BEEF-vdW gives HfSc2Cu (space group P4/mmm, No. 123) a density of states within about 0.4 eV of the Fermi level of 1.159 states/eV per atom.
DFT (r2SCAN) predicts that Y2PtAl (space group Amm2, No. 38) has an energy of formation of -0.92 eV/atom.
SevenNet-0 (machine-learned potential) gives Ni4BC (space group P-3m1, No. 164) (2 + 2 superlattice) a shear modulus (Hill average) of 27.90 GPa, a Young's modulus (Hill average) of 79.02 GPa, a Poisson's ratio (Hill average) of 0.416, a longitudinal speed of sound in a polycrystal of 5.079 km/s, a transverse speed of sound in a polycrystal of 1.922 km/s and an elastic Debye temperature of 307.2 K.
DFT-PBEsol predicts that TaTeS3 (space group Ama2, No. 40) has an energy of formation of -0.56 eV/atom.